Simulation summary

We ran ωB97M-V//ωB97X-D3(BJ) on the gas-phase dissociation Nb(tBu)F4⁺ → NbF4 + tBu⁺ (remark: not checked against measurements; the ion is at best metastable) and found that its dissociation energy at 0 K is -0.12 eV. When the gas-phase dissociation La(NH2)(NMe2)2⁻ → La(NMe2)2 + NH2⁻ is calculated with ωB97M-V//ωB97X-D3(BJ) (remark: not checked against measurements), the dissociation energy at 0 K is 3.58 eV. We ran ωB97M-V//ωB97X-D3(BJ) on the gas-phase dissociation NbCl4(NHtBu)⁻ → NbCl3(NHtBu)⁻ + Cl (remark: not checked against measurements) and found that its dissociation energy at 0 K is 3.98 eV. We ran ωB97M-V//ωB97X-D3(BJ) on the gas-phase dissociation Y(NH2)(OiPr)2⁺ → Y(OiPr)2 + NH2⁺ (remark: not checked against measurements) and found that its dissociation energy at 0 K is 7.27 eV. When formation of TiF3(CO)⁻ and F from the weakly bound fragment complex TiF4(CO)⁻ in the gas phase is calculated with ωB97M-V//ωB97X-D3(BJ) (remark: not checked against measurements), the dissociation energy at 0 K is 5.37 eV. We ran ωB97M-V//ωB97X-D3(BJ) on the gas-phase dissociation InCl3(CO)⁻ (in loosely held pieces) → InCl2(CO) + Cl⁻ (remark: not checked against measurements) and found that its dissociation energy at 0 K is 2.40 eV. When the gas-phase dissociation NbCl5(thf)⁻ → NbCl4(thf) + Cl⁻ (thf: tetrahydrofuran) is calculated with ωB97M-V//ωB97X-D3(BJ) (remark: not checked against measurements), the dissociation energy at 0 K is 2.21 eV. We ran ωB97M-V//ωB97X-D3(BJ) on the gas-phase dissociation Hf(OMe)4(SMe2)⁺ → Hf(OMe)4⁺ + Me2S (remark: not checked against measurements) and found that its dissociation energy at 0 K is 1.63 eV. When the gas-phase dissociation Hf(NMe2)2(OiPr)⁺ → Hf(NMe2)(OiPr) + NMe2⁺ (rearranged) is calculated with ωB97M-V//ωB97X-D3(BJ) (remark: not checked against measurements), the dissociation energy at 0 K is 4.01 eV. We ran ωB97M-V//ωB97X-D3(BJ) on the gas-phase dissociation Nb(NMe2)5⁺ → Nb(NMe2)4 + NMe2⁺ (rearranged) (remark: not checked against measurements) and found that its dissociation energy at 0 K is 1.67 eV. We ran ωB97M-V//ωB97X-D3(BJ) on the gas-phase dissociation WCl5(OtBu)⁺ → WCl5 + OtBu⁺ (rearranged) (remark: not checked against measurements; the ion is at best metastable) and found that its dissociation energy at 0 K is -0.81 eV. We ran ωB97M-V//ωB97X-D3(BJ) on the gas-phase dissociation SeCl(OtBu)⁻ → Se(OtBu) + Cl⁻ (remark: not checked against measurements) and found that its dissociation energy at 0 K is 0.71 eV.